Formula, Symmetry, Functional, Remark, "E_mix (ref. Au3InBi2 and Au3InSb2, both Cmcm) [meV atom⁻¹]"
Au3InBiSb, Amm2, rSCAN, doubtful: it includes the strain energy of another functional's geometry, 0.695